NbNiB in F4̄3m; PBE; net moment: 0.00 μB per atom